NiSeS (P213), (001) surface, 14.2 Å film by LDA (remark: doubtful: it includes the strain energy of another functional's geometry) -> surface energy σ 0.68 J m⁻²